Crystal; Space group; Method; Remark; Result
KGaSi; P63/mmc; BEEF-vdW; -; "elastic constant C13 4.97 GPa; elastic constant C33 42.54 GPa; elastic constant C44 12.72 GPa; Poisson's ratio (Hill average) 0.197; longitudinal speed of sound in a polycrystal 4.883 km/s; transverse speed of sound in a polycrystal 3.001 km/s"
RbBaP; P63/mmc; DFT-PBEsol; -; "elastic constant C13 15.66 GPa; elastic constant C33 45.95 GPa; elastic constant C44 25.72 GPa; Poisson's ratio (Hill average) 0.234; longitudinal speed of sound in a polycrystal 3.557 km/s; transverse speed of sound in a polycrystal 2.096 km/s"
VMoP2; P-3m1; DFT-HSE06; -; "elastic constant C13 155.6 GPa; elastic constant C33 503.6 GPa; elastic constant C44 249.8 GPa; Poisson's ratio (Hill average) 0.209; longitudinal speed of sound in a polycrystal 8.255 km/s; transverse speed of sound in a polycrystal 5.008 km/s"
CaLa2SnO6; R3; DFT-r2SCAN; -; "elastic constant C13 70.82 GPa; elastic constant C33 95.97 GPa; elastic constant C44 60.37 GPa; Poisson's ratio (Hill average) 0.282; longitudinal speed of sound in a polycrystal 5.410 km/s; transverse speed of sound in a polycrystal 2.982 km/s"
CoPtNi2; P4/mmm; DFT-HSE06; doubtful: it relaxed to a cell whose proportions differ from the given one's by over 8%; "elastic constant C13 102.2 GPa; elastic constant C33 227.1 GPa; elastic constant C44 94.76 GPa; largest spin moment on one atom 2.538 μB; Poisson's ratio (Hill average) 0.301; longitudinal speed of sound in a polycrystal 4.711 km/s"
CsLiZnO2; P3m1; DFT-PBEsol; -; "elastic constant C13 33.35 GPa; elastic constant C33 153.6 GPa; elastic constant C44 30.99 GPa; Poisson's ratio (Hill average) 0.262; longitudinal speed of sound in a polycrystal 4.773 km/s; transverse speed of sound in a polycrystal 2.710 km/s"
BeMgSnSiP4; I-4; DFT-PBEsol; -; "elastic constant C13 58.09 GPa; elastic constant C33 125.8 GPa; elastic constant C44 48.00 GPa; Poisson's ratio (Hill average) 0.283; longitudinal speed of sound in a polycrystal 6.400 km/s; transverse speed of sound in a polycrystal 3.520 km/s"
W2RuNi; P4/mmm; DFT-PBEsol; -; "elastic constant C13 223.7 GPa; elastic constant C33 469.1 GPa; elastic constant C44 182.8 GPa; Poisson's ratio (Hill average) 0.307"
ScInGaN3; P3m1; DFT-PBEsol; -; "elastic constant C13 101.1 GPa; elastic constant C33 397.3 GPa; elastic constant C44 94.32 GPa; Poisson's ratio (Hill average) 0.280; longitudinal speed of sound in a polycrystal 7.109 km/s; transverse speed of sound in a polycrystal 3.929 km/s"
ZrHf2Ru; P4mm; DFT-HSE06; -; "elastic constant C13 86.43 GPa; elastic constant C33 192.6 GPa; elastic constant C44 73.86 GPa; Poisson's ratio (Hill average) 0.271; longitudinal speed of sound in a polycrystal 4.482 km/s; transverse speed of sound in a polycrystal 2.514 km/s"
KAsS2; P-3m1; HISS; -; "elastic constant C13 27.07 GPa; elastic constant C33 100.9 GPa; elastic constant C44 27.22 GPa; Poisson's ratio (Hill average) 0.247; longitudinal speed of sound in a polycrystal 5.407 km/s; transverse speed of sound in a polycrystal 3.136 km/s"
VGeSi; I4mm; DFT (LDA); -; "elastic constant C13 92.38 GPa; elastic constant C33 357.6 GPa; elastic constant C44 182.9 GPa; Poisson's ratio (Hill average) 0.198; longitudinal speed of sound in a polycrystal 7.369 km/s; transverse speed of sound in a polycrystal 4.522 km/s"
KGaGeS4; I-4; vdW-DF2; -; "elastic constant C13 15.51 GPa; elastic constant C33 28.76 GPa; elastic constant C44 12.80 GPa; Poisson's ratio (Hill average) 0.266; longitudinal speed of sound in a polycrystal 3.868 km/s; transverse speed of sound in a polycrystal 2.184 km/s"
Mg2LaZnP3; P63/mmc; BEEF-vdW; -; "elastic constant C13 30.40 GPa; elastic constant C33 114.5 GPa; elastic constant C44 24.67 GPa; Poisson's ratio (Hill average) 0.263; longitudinal speed of sound in a polycrystal 5.567 km/s; transverse speed of sound in a polycrystal 3.156 km/s"
InGa3AlP5; R3m; DFT-PBEsol; -; "elastic constant C13 41.37 GPa; elastic constant C33 163.4 GPa; elastic constant C44 40.09 GPa; Poisson's ratio (Hill average) 0.261; Vickers hardness (empirical estimate) 6.899 GPa; longitudinal speed of sound in a polycrystal 5.972 km/s"
Pt8Co2ZnHg; I4/mmm; DFT-PBEsol; -; "elastic constant C13 193.9 GPa; elastic constant C33 321.8 GPa; elastic constant C44 78.74 GPa; largest spin moment on one atom 2.000 μB; Poisson's ratio (Hill average) 0.351; longitudinal speed of sound in a polycrystal 4.332 km/s"
Hf2CuSn; P4/mmm; HSE12s; -; "elastic constant C13 96.30 GPa; elastic constant C33 161.0 GPa; elastic constant C44 84.43 GPa; Poisson's ratio (Hill average) 0.316; longitudinal speed of sound in a polycrystal 3.937 km/s; transverse speed of sound in a polycrystal 2.040 km/s"
MgBeSe2; I-42d; DFT-PBEsol; -; "elastic constant C13 50.86 GPa; elastic constant C33 71.58 GPa; elastic constant C44 38.57 GPa; Poisson's ratio (Hill average) 0.309; longitudinal speed of sound in a polycrystal 5.087 km/s; transverse speed of sound in a polycrystal 2.673 km/s"
CaGeTe2; P4/mmm; DFT-PBEsol; -; "elastic constant C13 10.72 GPa; elastic constant C33 123.3 GPa; elastic constant C44 15.02 GPa; Poisson's ratio (Hill average) 0.252; longitudinal speed of sound in a polycrystal 3.997 km/s; transverse speed of sound in a polycrystal 2.303 km/s"
Li2CaPbBr6; R3; DFT-PBEsol; -; "elastic constant C13 15.47 GPa; elastic constant C33 30.48 GPa; elastic constant C44 10.80 GPa; Poisson's ratio (Hill average) 0.315; longitudinal speed of sound in a polycrystal 2.816 km/s; transverse speed of sound in a polycrystal 1.463 km/s"
YAlN2; P3m1; DFT-PBEsol; -; "elastic constant C13 113.8 GPa; elastic constant C33 206.1 GPa; elastic constant C44 34.98 GPa; Poisson's ratio (Hill average) 0.360; longitudinal speed of sound in a polycrystal 6.778 km/s; transverse speed of sound in a polycrystal 3.166 km/s"
RbZnInBr6; P312; DFT-PBEsol; -; "elastic constant C13 10.23 GPa; elastic constant C33 15.06 GPa; elastic constant C44 5.61 GPa; Poisson's ratio (Hill average) 0.323; longitudinal speed of sound in a polycrystal 2.422 km/s; transverse speed of sound in a polycrystal 1.240 km/s"
NbZn2Mg; P4/mmm; DFT-PBEsol; -; "elastic constant C13 89.58 GPa; elastic constant C33 167.8 GPa; elastic constant C44 92.66 GPa; Drude plasma energy (mean over directions) 4.293 eV; Drude plasma energy (in the basal plane) 4.032 eV; Drude plasma energy (along c) 4.773 eV"
SrSnSe2; R-3m; DFT-r2SCAN; -; "elastic constant C13 36.73 GPa; elastic constant C33 76.45 GPa; elastic constant C44 39.92 GPa; Poisson's ratio (Hill average) 0.259; longitudinal speed of sound in a polycrystal 4.092 km/s; transverse speed of sound in a polycrystal 2.335 km/s"